Simulation summary

tetragonal CsCdAs in P4/nmm, No. 129, (100) surface plane, 13.8 Å thick film by MS1 → electron affinity (EA) 2.17 eV
tetragonal Ta$_{2}$MoCo in P4/mmm, No. 123, (110) surface plane, 4.5 Å thick film by vdW-DF-C09 (remark: doubtful: it includes the strain energy of another functional's geometry) → surface formation energy 2.96 J/m2
monoclinic HfZrAs$_{2}$S$_{2}$ in C2, No. 5 by GGA-PBEsol → near-Fermi-level density of states (DOS, window half-width ≈ 0.4 eV) 0.187 states/eV per atom
tetragonal Pd$_{15}$AgSn$_{4}$ in P4/mmm, No. 123 by r²SCAN → unit-cell parameter a 4.005 Å, lattice parameter c 19.85 Å
rhombohedral RbEuS$_{2}$ in R$\bar{3}$m, No. 166, As$_{\mathrm{S}}$, 1 out of 14 by rMS-RPBEl → near-Fermi-level density of states (DOS, window half-width ≈ 0.4 eV) 1.056 states/eV per atom, electron spin polarization in an energy window around E$_{F}$ 96.37 %, net μ$_{spin}$ per cell 41 Bohr magnetons, largest on-site spin moment 6.240 Bohr magnetons
monoclinic Hf$_{2}$Sn$_{2}$PtSe$_{10}$ in Cm, No. 8, nanosheet, 2 ML by rVV10 → cleavage energy E$_{cl}$ 0.41 J/m2
BaCuSi in P213, (001) surface, 6.5 Å film by r²SCAN → near-Fermi-level density of states (DOS, window half-width ≈ 0.2 eV) 0.521 states/eV per atom
CuGaBr4 in I-4, Sn substituting for Ga, 20% Sn by r2SCANh → calculated width of the largest electronic gap close to E$_{F}$ 1.674 eV, calculated gap between the highest occupied and lowest unoccupied levels 0.875 eV, net μ$_{spin}$ per cell 1 Bohr magnetons, largest on-site spin moment 0.186 Bohr magnetons
tetragonal Gd$_{2}$Au$_{2}$Sn in P4/mbm, No. 127, (100) surface plane, 3.9 Å thick film by WC (remark: doubtful: it includes the strain energy of another functional's geometry) → surface formation energy 1.19 J/m2
cubic Zr$_{2}$Ag$_{3}$PdSn$_{2}$ in Pn$\bar{3}$m, No. 224 by rVV10 (remark: doubtful: it includes the strain energy of another functional's geometry) → formation energy from the elements -0.16 eV per atom
CoAgAl2 in I-4m2, Cu substituting for Co, 1 in 9 by r²SCAN → near-Fermi-level density of states (DOS, window half-width ≈ 0.4 eV) 0.365 states/eV per atom
rhombohedral Co$_{2}$CuSn$_{4}$ in R$\bar{3}$m, No. 166 by MACE-MPA-0 (machine-learned potential) → elastic constant C$_{44}$ 39.94 GPa, Poisson's ratio (Hill) 0.315, polycrystalline longitudinal elastic wave velocity v$_{l}$ 4.135 km s⁻¹, aggregate shear-wave velocity V$_{S}$ 2.149 km s⁻¹, Debye temperature from elastic constants 268.9 K
tetragonal Sr$_{2}$NiPt$_{3}$Ge$_{4}$ in P$\bar{4}$m2, No. 115 by GGA-PBEsol → V/N 18.8 Å³/atom
orthorhombic BaSrGe$_{2}$ in Pmc2$_{1}$, No. 26, Rb$_{\mathrm{Ba}}$, 1 out of 8 by r²SCAN → unit-cell parameter a 4.216 Å, b-axis length 6.359 Å, lattice parameter c 9.220 Å, average nearest-neighbor distance at the 15-coordinate dopant site 3.811 Å, atomic volume change ΔΩ/Ω$_{0}$ 0.415 %
tetragonal Cs$_{2}$OsCl$_{5}$Br in I4mm, No. 107, I$_{\mathrm{Br}}$, 1 out of 4 by GGA-PBEsol → near-Fermi-level density of states (DOS, window half-width ≈ 0.4 eV) 0.460 states/eV per atom, electron spin polarization in an energy window around E$_{F}$ -85.95 %, net μ$_{spin}$ per cell 8 Bohr magnetons, largest on-site spin moment 1.224 Bohr magnetons
orthorhombic GeSi$_{3}$C$_{3}$Sn in Amm2, No. 38, (010) surface plane, 10.3 Å thick film by optPBE-vdW → vacuum work function 4.99 eV